First-principles data

When C$_{6}$Cl$_{2}$N$_{2}$S$_{4}$ (No. 14) (at 4 gigapascals) is calculated with r2SCAN+D3(BJ), the maximum distance from S to its first-shell neighbors is 1.722 Å and the (V − V$_{0}$)/V$_{0}$ is -15.01 %.